Task: estimate the r2SCAN+rVV10 result for a self-trapped electron in InAsS3 [Cmc2_1] (remark: no self-trapped carrier was found).
Answer: trapping energy E_trap 0.00 eV

Task: estimate the r²SCAN result for a (10-12)-oriented surface of CaMg2N2 (calcium magnesium nitride) [P-3m1] (terminated by half a plane of Ca, with Mg beneath).
Answer: displacement of surface calcium atoms away from the middle of the slab -0.06 Å

Task: estimate the r2SCAN+U result for Ni2AlO4 [Fd-3m].
Answer: Ni magnetic moment 1.49 μ_B

Task: estimate the HSE result for Li on the Mg site (Li_Mg) in MgGeN2 (magnesium germanium nitride) [Cm] (site 2a at 0.25 0 0.75) (remark: further charges may be stable).
Answer: ε(0/1-) − Ev 0.66 eV and Ec − ε(0/1-) 2.10 eV

Q: What does r2SCAN with HSE06 band edges give for Sn on the Si site (Sn_Si) in alpha-silicon nitride (site 6c at 0.08 0.51 0, in the growth that favours it most)?
A: The defect formation energy of the 0 charge state for EF at the valence band edge is 2.81 eV, the defect formation energy of the -1 charge state for EF at the valence band edge is 7.97 eV and the defect formation energy of the -2 charge state for EF at the valence band edge is 11.77 eV.

Q: What does r²SCAN give for a dilute Ba solute on Ta's site in α-Ta2C [P-3m1]?
A: The ΔH_soln (at solute saturation) is 6.96 eV and the volume change is 9.3 Å³ per solute atom.

Q: What does HSE give for a (100)-oriented surface of RbBa4Sb3O [I4/mcm] (terminated by 2 Ba, with Sb beneath, from the bulk band edges)?
A: The electron affinity χ is 1.03 eV.

Task: estimate the HSE result for the complex formed by F on the O site and a Si monovacancy (F_O–V_Si) in sinoite (disilicon dinitride oxide) (remark: F_O–v_Si(-3) may not be converged).
Answer: ε(2-/3-) − Ev 3.68 eV and Ec − ε(2-/3-) 2.92 eV

Q: What does PBE0 give for the complex formed by Hf on the Zr site and La on the Zr site (Hf_Zr–La_Zr) in m-zirconium dioxide (remark: the host may rearrange around La_Zr(+2))?
A: The binding energy (energy cost of separating the pair) for (Hf_Zr-La_Zr)²⁺ from Hf_Zr⁰ + La_Zr²⁺ is 0.02 eV.

Q: What does HSE give for antisite Cu on the Si sublattice (Cu_Si) in CuSi2P3 [Cc] (site 4a at 0.01 0.25 0.5) (remark: further charges may be stable)?
A: The ε(0/1-) − Ev is 0.05 eV, the Ec − ε(0/1-) is 0.93 eV, the ε(1-/2-) − Ev is 0.65 eV and the Ec − ε(1-/2-) is 0.33 eV.

Q: What does r²SCAN give for a (100)-oriented surface of TlEuMo2O8 [P4/nnc] (terminated by 2 O, with 2 O and TlEuMo2 beneath)?
A: The magnetization integrated within the sphere around each topmost Eu atom is 6.00 μ_B.

Q: What does r2SCAN with HSE06 band edges give for a S monovacancy (V_S) in Ag2Ga2TeS3 [C2] (site 4c at 0.25 0.71 0.7) (remark: further charges may be stable)?
A: The number of unpaired spins in charge state +2 is 0.00, the number of unpaired spins in charge state 0 is 0.00, the number of unpaired spins in charge state -1 is 1 and the number of unpaired spins in charge state -2 is 0.00.